Computed values

r2SCAN+DMFT at 600 K with a fixed double counting run on LuFeC2 in Amm2 (remark: with mostly assumed scattering) finished: paramagnet's power factor at 600 K by DMFT = 0.0 μW/(cm K²), paramagnet's electronic thermal conductivity at 600 K by DMFT = 14.5 W/(m K)